oxygen interstitial defect in a-In-Ga-O, In/Ga = 1/5, at a site where it rests at charge 0 as a peroxide ion, with O bonded to Ga at 2.00 Å, Ga at 2.02 Å, and O bonded to Ga at 1.86 Å, In at 2.52 Å by r2SCAN meta-GGA (remark: a learned potential made the glass; not checked against measurements, and a related check on crystals missed; one site in one model) => transition level above valence band (0/-2) 0.99 eV
alpha-GaN, Ag_Ga, in its lowest form at each charge by HSE06 hybrid DFT (remark: not checked against measurements) => transition level above valence band (0/-1) 1.28 eV, pressure coefficient of the transition level's height above the valence band (0/-1) 4 meV/GPa, pressure coefficient of the transition level's depth below the conduction band (0/-1) 34 meV/GPa